Q: What does HSE06 on r2SCAN geometries give for an O atom (bonded to 2 In and 1 Ga; 2.79 Å from the defect) at an O vacancy holding one H (charge -1; as H on metal; the missing O was bonded to 2 Ga and 1 Zn; nearest metals Zn at 1.5 Å, Ga at 1.7 Å, Ga at 2.1 Å, In at 3.3 Å and In at 3.8 Å) in amorphous InGaZnO4 of low density (5.24 g/cm³) (remark: such values missed their lab check; a learned potential made the glass; metals trap two of the electrons, and in HSE06 such forms are almost never as stable as charge +1)?
A: The ¹⁷O quadrupolar coupling constant C_Q is 3.91 MHz.